Calculated properties

We ran HSE12 on the (10-11) surface of RhCo2Al4 [R-3m] (10.4 Å film) and found that its density of states N(E) averaged over approximately E_F ± 0.2 eV is 0.239 states/eV per atom, its spin polarization around the Fermi energy is -1.74 % and its highest spin magnetic moment among all atomic sites is 1.858 μB.